Calculated properties

| Crystal | Symmetry | Functional | Result |
|---|---|---|---|
| Li$_{2}$PtGa | F$\bar{4}$3m, no. 216 | r²SCAN | density 8.51 g/cm³; energy above competing phases -46 meV/atom; cohesive energy 3.61 eV/atom; states at Fermi level 0.33 per eV per atom |
| BaMg$_{2}$Se$_{3}$ | Cmc2$_{1}$, no. 36 | GGA-PBEsol | net moment 0.00 μB per atom |